Calculated properties

[a mean-field microkinetic model on optB88-vdW//rev-vdW-DF2 (worse than guessing on published processes)] thermal ALD of Ir on Ir(100) from Ir(CH2CHCH2)(CO)3, then NH3, doses: 10 Pa for 2 s then 100 Pa for 10 s, with 5 s purges (remark: this model missed its lab check; the precursor already loosens a ligand as it lands; the model has no sink for the precursor's carbon, so any that stays limits growth; unlimited, CVD-like growth from an endless supply of gas, with solid C favoured): net Ir growth per cycle at 200 °C = 0.32 atoms/nm², net Ir growth per cycle at 300 °C = 21 atoms/nm², net Ir growth per cycle at 400 °C = 180 atoms/nm²